First-principles data

compound, system, functional, remark, nearest-neighbour distance of the Al atom (Al–O) [Å], charge state of the Al atom by Bader charge partitioning [e]
aluminum on titanium's site in a stack of monoclinic ZrO2(010) sandwiched between TiN(001) electrodes with 5.5 more oxygen atoms per nm², "N = 9.2×10¹³ cm⁻², 1.0 Å from the electrode's outermost plane at interface 1, site with 5 N and 1 O bonds", DFT-r2SCAN, one site in one model; the defect moves or rebonds away from this site, 1.71, 2.53
Al on Ti's site in a stack of amorphous HfO2 between TiN(111) electrodes with 5.2 more O per nm², "in the electrode's outer plane at interface 1, at a site bonded to 3 N + 3 O, 8.6×10¹³ per cm²", DFT-r2SCAN, one site in one model, 1.92, 2.57